DFT results

According to DFT (LDA), As2 Ca1 Pd2 (100) in I4/mmm (6.4 Å thin film) has an E_vac − E_F of 4.1 eV.

According to PBE+D3(BJ), a 2D sheet of Nb1 P1 Sc1 Te2 in R3m (3-layer slab) (remark: doubtful) has an E_vac − E_F of 4.6 eV.

At the DFT (r2SCAN) level, a sheet of HfTe2 in P-3m1 (3 layers) shows an E_vac − E_F of 4.8 eV.

According to DFT-PBE, N1 Zr1 (10-10) in P63/mmc (8.2 Å thin film) has an E_vac − E_F of 3.3 eV. When N1 Zr1 (Fm-3m) is measured, the work function is 3.9 eV.

At the DFT-PBE level, a (001) film of Au2Al (about 9 Å thick, with Ga for the outermost Au) (remark: doubtful) shows an E_vac − E_F of 4.3 eV.

According to DFT (LDA), B2 CoFe (110) (6.0 Å thin film) has an E_vac − E_F of 4.3 eV.

At the DFT (LDA) level, the (11-20) surface of WC-type TaC in P-6m2 (6.0 Å film) shows an E_vac − E_F of 4.2 eV. Measurements on TaC (Fm-3m) find a work function of 3.8 eV.

According to hybrid DFT (HSE06), a 2D sheet of Hf1 S4 Sn3 Te4 (remark: doubtful: this k-mesh is coarse for a metal) has an E_vac − E_F of 5.4 eV.

According to revPBE+D3(BJ), Ag1 Al1 (11-20) in P-6m2 (8.8 Å thin film) has an E_vac − E_F of 4.0 eV.

According to DFT-PBE, Se1 Te1 (100) in C2 (11.1 Å thin film) has an E_vac − E_F of 5.1 eV.

According to DFT-PBE, Ge2 Ni1 Pt1 (010) in Pmc21 (17.9 Å thin film) has an E_vac − E_F of 4.7 eV.

At the DFT-PBE level, tetragonal SrSi2 (110) (4.7 Å thin film) shows an E_vac − E_F of 2.9 eV.

At the RPBE level, Ir1 Ni1 Si2 (110) in Pmm2 (8.9 Å thin film) shows an E_vac − E_F of 4.7 eV.

According to DFT-PBEsol, a (110) film of MgTaN2 (about 9 Å thick ({100} on the underlying cubic axes), with Zn for the outermost Mg) (remark: doubtful) has an E_vac − E_F of 3.2 eV.

At the DFT (r2SCAN) level, Ga (010) in Cmce (3.9 Å thin film) shows an E_vac − E_F of 4.2 eV. In the lab, Ga (α-Ga, Cmce) shows a work function of 4.35 eV.

At the DFT-PBE level, orthorhombic Ni3Sb (100) (6.4 Å thin film) shows an E_vac − E_F of 4.6 eV.

According to DFT-PBE, CuAu-type PtNi (110) (9.5 Å thin film) has an E_vac − E_F of 5.0 eV.

At the DFT-PBEsol level, C2 W1 Zr1 (11-20) in P-6m2 (9.1 Å thin film) shows an E_vac − E_F of 3.4 eV.

At the DFT-PBEsol level, Nb1 O4 Ti1 (100) in Cmmm (6.6 Å thin film) shows an E_vac − E_F of 4.7 eV.

According to DFT-PBE, a 2D sheet of Nb1 Se4 W1 has an E_vac − E_F of 5.4 eV.

At the DFT-PBE level, As1 Sb1 (11-20) in R3m (8.1 Å thin film) (remark: doubtful) shows an E_vac − E_F of 4.4 eV.

According to DFT-PBEsol, Fe5 Mn1 (100) in C2/m (13.6 Å thin film) has an E_vac − E_F of 4.4 eV.

According to revPBE, MoPt2-type VPt2 (010) (9.6 Å thin film) has an E_vac − E_F of 4.6 eV.

According to DFT-PBE, a (111)-oriented slab of Fe3 Ge1 (ca. 8 Å thick) has an E_vac − E_F of 4.7 eV.

According to DFT-PBE, ordered Ta0.5Nb0.5N (11-20) in P-6m2 (8.9 Å thin film) has an E_vac − E_F of 4.0 eV.

According to DFT-PBE, a (100) film of Nb2Mo3 (about 13 Å thick ({211} on the underlying cubic axes)) has an E_vac − E_F of 4.0 eV.

At the hybrid DFT (HSE06) level, Cl(S) (site 1 of 5) in a sheet of S10 Sn4 Ti1 (5% Cl-doped) shows an E_vac − E_F of 5.6 eV.

According to DFT-PBE, a sheet of HfTaTe4 has an E_vac − E_F of 4.5 eV.

According to DFT-PBEsol, Hf1 N3 Zr2 (10-10) in P-3m1 (5.5 Å thin film) has an E_vac − E_F of 3.8 eV.

According to DFT (r2SCAN), Ge1 Ir1 Ni1 Si1 (010) in Pmc21 (17.8 Å thin film) has an E_vac − E_F of 4.8 eV.

According to DFT (r2SCAN), a 2D sheet of S2 V1 in R-3m (3-layer slab) has an E_vac − E_F of 5.6 eV.

According to DFT (r2SCAN), the (100) surface of D022 NbPd3 in I4/mmm (3.9 Å film) has an E_vac − E_F of 4.9 eV.